compound	space group	functional	modulus of rigidity (G) [GPa]	E-modulus [GPa]	Poisson's coefficient ν	density [g/cm^3]	bulk modulus (K) [GPa]	elastic anisotropy index Aᵁ
Hf<sub>2</sub>InRu	P4/mmm	r2SCAN	42.2	114	0.35	12.2	127	2.3